Simulation summary

Within HISS, V_O plus 2 N replacing 2 neighboring O, near the a-HfO2/a-SiO2 heterointerface (in the amorphous HfO2, 1.2 Å away from interface 1) (remark: one site in one model; a metastable level in HSE06; involves a charge at which two N have bonded as N2 or its anion; a nearby site is lower; a lower state of another sort isn't counted; the defect moves or rebonds away from this site; includes a wider rearrangement of the stack; an unsure charge correction; the same calculation in HSE06 missed its lab check) is found to have a defect level (+4/+3) above EV of a-HfO2 of 3.19 eV.